Calculations on the (100) surface of Sc2CuGa2 [P4/mbm] (12.9 Å film) with DFT (LDA) (remark: doubtful: it includes the strain energy of another functional's geometry) yield a surface energy of 1.9 J/m2. With MS-PBEl, we obtain for SrHOBr [P63mc, no. 186] an electron effective mass of 0.38 m_e. Calculations on the (100) face of MnSc2Ge2 [P4/mbm, no. 127] (9.8 Å thick layer) with HISS (remark: not the ground state) yield a calculated band gap of 0.0 eV. With OFR2, we obtain for a (001) film of HfZr2Rh3 (about 15 Å thick (on the ordered crystal's own axes)) a density of states within about 0.2 eV of the Fermi level of 0.520 states/eV per atom.